dried amorphous SiO2, with strained, exposed Si and 1.4 free OH per nm², SiHCl3 adsorbed, 1.45 nm² cell, gas at 10 Pa by transition-state theory on HSE06-D3(BJ)//r2SCAN+rVV10 (remark: not checked against measurements; one patch of a glass that a learned potential made; the slab has a lower form) → log10 of the equilibrium fractional coverage by the intact molecule at 250 °C, ignoring reactions -5.9